When monoclinic ReW2S6 (Cm, no. 8) is calculated with vdW-DF, the calculated band gap is 0.0 eV.
When trigonal AlBN2 (P3m1, no. 156) is calculated with r²SCAN, the transverse speed of sound in a polycrystal is 6.642 km/s and the elastic Debye temperature is 1090 K.
When Ti2PdNiSi4 (Pm) (on the lattice of Hf2PdNiSi4) is calculated with PBEsol, the density of states within about 0.2 eV of the Fermi level is 0.641 states/eV per atom.
When orthorhombic Sc5As4Te (Immm, no. 71) is calculated with PBEsol, the calculated band gap is 0.0 eV.
We ran PBEsol on tetragonal Ca5Au4Mg (P4/mmm, no. 123) (-2.4% uniaxial strain along [001]) (remark: doubtful) and found that its density of states within about 0.2 eV of the Fermi level is 0.656 states/eV per atom and its energy relative to the unstrained cell is 1.764 meV/atom.
We ran LDA on trigonal CoNiAl (P3m1, no. 156) and found that its volume is 11 Å³ per atom.
We ran rVV10 on monoclinic C10H8N2S2 (P21/c, no. 14) (at 1.5 GPa) and found that its mean electron mass is 1.29 electron masses.
When tetragonal NbCu2Al (P4/mmm, no. 123) is calculated with PET-OMat-S (machine-learned potential), the volume is 14 Å³ per atom.
We ran LDA on Ni5IrGe3 (Amm2) and found that its calculated band gap is 0.0 eV.
We ran LDA on trigonal YGeTaO6 (P-31c, no. 163) and found that its calculated band gap is 3.6 eV.
When tetragonal LiAlTiSe4 (I-4, no. 82) is calculated with SevenNet-l3i5+D3(BJ) (machine-learned potential), the bulk modulus is 29 GPa.
When tetragonal B2Sb3N4P (I-4m2, no. 119) is calculated with HSE12s, the calculated band gap is 0.0 eV.